formula, symmetry, case, functional, remark, result
monoclinic HfO2, "P21/c, No. 14", Sr–F complex (Sr_Hf–F_i), HSE, Sr_Hf–F_i(0) can rearrange into a lower defect; the host may rearrange around Sr_Hf–F_i(0); Sr_Hf–F_i can rearrange into a lower defect; the host may rearrange around Sr_Hf(+2); F_i(+1) can rearrange into a lower defect; F_i can rearrange into a lower defect, binding energy (positive if they attract) (Fermi level at the host's own trapped hole's level) 0.62 eV
3C-SiC, "F-43m, No. 216", B–C complex (B_Si–C_Si), HSE, -, binding energy (positive if they attract) (B_Si(+1) + C_Si(0) → B_Si–C_Si(+1)) 0.90 eV; binding energy (positive if they attract) (B_Si(0) + C_Si(0) → B_Si–C_Si(0)) 0.47 eV; binding energy (positive if they attract) (B_Si(-1) + C_Si(0) → B_Si–C_Si(-1)) -0.05 eV
HfZrO4, Pc, "Sr on Hf's site next to Sr on Hf's site, an ordered alloy", HSE, Sr_Hf–Sr_Hf(-4) can rearrange into a lower defect, binding energy (positive if they attract) (Fermi level at mid-gap) -0.70 eV; binding energy (positive if they attract) (Fermi level at the conduction band's bottom) -0.70 eV
m-ZrO2, -, Al–Si complex (Al_Zr–Si_Zr), HSE, the host may rearrange around Al_Zr–Si_Zr(+2); the host may rearrange around Al_Zr(+1), binding energy (positive if they attract) (Al_Zr(+1) + Si_Zr(+1) → Al_Zr–Si_Zr(+2)) 0.75 eV
alpha-quartz SiO2, "P3221, No. 154", S–vacancy complex (S_O–v_Si), HSE, S_O–v_Si(-4) may not be converged; v_Si(-4) may not be converged, binding energy (positive if they attract) (S_O(0) + v_Si(-4) → S_O–v_Si(-4)) 1.40 eV
diamond cubic Si, -, B–N complex (B_Si–N_Si), HSE, -, binding energy (positive if they attract) (B_Si(-1) + N_Si(+1) → B_Si–N_Si(0)) 0.55 eV; binding energy (positive if they attract) (B_Si(-1) + N_Si(0) → B_Si–N_Si(-1)) 0.05 eV
monoclinic Ga2O3, -, Li–Si complex (Li_Ga–Si_Ga), r²SCAN, -, binding energy (positive if they attract) (Li_Ga(0) + Si_Ga(+1) → Li_Ga–Si_Ga(+1)) 0.39 eV; binding energy (positive if they attract) (Li_Ga(-1) + Si_Ga(+1) → Li_Ga–Si_Ga(0)) 0.73 eV; binding energy (positive if they attract) (Li_Ga(-2) + Si_Ga(+1) → Li_Ga–Si_Ga(-1)) 0.96 eV
wurtzite GaN, P63mc, Zn on Ga's site next to interstitial F, HSE, Zn_Ga–F_i can rearrange into a lower defect; F_i can rearrange into a lower defect, binding energy (positive if they attract) (Zn_Ga(-1) + F_i(+1) → Zn_Ga–F_i(0)) 0.93 eV; binding energy (positive if they attract) (Zn_Ga(-1) + F_i(0) → Zn_Ga–F_i(-1)) 0.40 eV; binding energy (positive if they attract) (Zn_Ga(-1) + F_i(-1) → Zn_Ga–F_i(-2)) -0.37 eV
alpha-Al2O3, R-3c, Y on Al's site next to interstitial O, r²SCAN, -, binding energy (positive if they attract) (Y_Al(+1) + O_i(+1) → Y_Al–O_i(+2)) 0.34 eV; binding energy (positive if they attract) (Y_Al(0) + O_i(+1) → Y_Al–O_i(+1)) 0.64 eV; binding energy (positive if they attract) (Y_Al(0) + O_i(0) → Y_Al–O_i(0)) 0.59 eV